Calculated properties

Within r²SCAN, Pb₂VO₂F₅ in P-1, no. 2 is found to have a formation enthalpy of -2.63 eV atom⁻¹. ScFe4Ru in F-43m was studied in r²SCAN, where its reflectivity for light of wavelength 450 nm equals 55 %, its reflectivity for light of wavelength 550 nm equals 60 %, its reflectivity for light of wavelength 633 nm equals 66 % and its reflectivity for light of wavelength 650 nm equals 65 %.